The point defect Au_{C} in cubic C (Fd-3m, cubic) was studied in DD-RSH-CAM, where its shortest Au–C bond length, q = -1 equals 1.88 Å, its displacement of Au from the lattice site in charge state -1 equals 0.10 Å, its shortest Au–C bond length, q = -2 equals 1.91 Å and its displacement of Au from the lattice site in charge state -2 equals 0.06 Å.